Q: What does r2SCAN0 give for monoclinic digallium trisulfide in Cc ([100], [010] shear strain component = +6.75%)?
A: The computed lowest direct band-gap energy E_dir is 3.660 eV.
Experiment gives unstrained Ga2S3 (Cc) a band gap of 3.2 eV.

Task: estimate the DFT-LDA result for SrGa2 in P6/mmm.
Answer: θD from the mean sound velocity 301.1 K

Task: estimate the DFT (PBEsol) result for ordered Mg0.4Zn0.6O in Imm2 (under biaxial strain of +3% in the (010) plane).
Answer: volume per atom 12 Å³/atom

Task: estimate the GFN1-xTB (tight binding) result for Si7C in P-43m (under biaxial strain of -1.5% in the (001) plane).
Answer: density of states within about 0.2 eV of the Fermi energy 0.196 states/eV per atom, total energy per atom referenced to zero strain 4.230 meV per atom and avg. in-plane stress (+ = tension) -2.377 GPa

Task: estimate the DFT-LDA result for In2NiSn in Fm-3m (remark: without LO-TO splitting).
Answer: highest optical phonon frequency at Γ 131 cm^-1

Q: What does AM05 give for ordered Sc0.5Al0.5N in R-3m?
A: The formation energy from the elements is -1.8 eV/atom.

Task: estimate the DFT (PBEsol) result for Mn2Te3 in R-3c (+0.8% biaxial strain in the (0001) plane).
Answer: computed E_gap 0.0 eV

Task: estimate the DFT (PBE) result for a 2D form of ZnMgAsCl (biaxial in-plane strain ε = +0.5%).
Answer: total energy per atom referenced to zero strain 0.211 meV per atom and mean in-plane 2D stress (positive = tensile) 0.412 N/m

Task: estimate the PBE+D4 result for LiAg5F6 in P-3m1.
Answer: density of states within about 0.4 eV of the Fermi energy 0.077 states/eV per atom

Task: estimate the PET-OMat-S (machine-learned potential) result for TiCuAl2 in R3m.
Answer: incompressibility 101 GPa

Task: estimate the LAK result for ordered Hf0.2Ti0.8N in Immm (under 8 GPa).
Answer: density of states within about 0.2 eV of the Fermi energy 0.384 states/eV per atom

Q: What does DFT (PBEsol) give for GeSi2O6 in C2 (+1.6% axial strain in the [001] direction) (remark: doubtful)?
A: The hole conductivity effective mass (directional harmonic mean) is 3.636 m_0.

Q: What does PBE+D3(BJ) give for ordered In0.5Ga0.5Se in P-3m1?
A: The hole conductivity effective mass (directional harmonic mean) is 0.139 m_0, the shear modulus (VRH average) is 16.02 GPa, the Young's modulus (Voigt–Reuss–Hill average) is 40.39 GPa, the C11 is 73.91 GPa and the C12 is 22.35 GPa.

Task: estimate the r2SCAN meta-GGA result for zinc blende boron antimonide (remark: without LO-TO splitting).
Answer: highest optical phonon frequency at Γ 602 cm^-1

Q: What does SevenNet-l3i5 (machine-learned potential) give for NbTiBa2O6 in P4/mmm?
A: The incompressibility is 156 GPa.

Task: estimate the SCAN result for AlGa3N3P in P3m1 ([0001], [1-100] shear strain component = +2.25%).
Answer: density of states within about 0.2 eV of the Fermi energy 0.054 states/eV per atom